Calculations on Ba1 In1 P1 (Pnma) with SevenNet-0 (machine-learned potential) yield a shear modulus (VRH average) of 14.90 GPa, a polycrystalline Young's modulus (Hill) of 39.04 GPa, a Voigt-Reuss-Hill Poisson ratio ν_VRH of 0.310, a longitudinal wave speed c_L in a polycrystal of 3.304 km s⁻¹, an aggregate shear-wave velocity V_S of 1.733 km s⁻¹ and a Debye temperature derived from elastic moduli of 182.5 K.

Calculations on Pt3 Si4 Zr2 (Cmce) with DFT-PBEsol yield a density of states within about 0.4 eV of the Fermi energy of 0.347 states/eV per atom, a shear modulus (VRH average) of 82.00 GPa, a polycrystalline Young's modulus (Hill) of 216.2 GPa, a Voigt-Reuss-Hill Poisson ratio ν_VRH of 0.319, a longitudinal wave speed c_L in a polycrystal of 5.406 km s⁻¹ and an aggregate shear-wave velocity V_S of 2.789 km s⁻¹.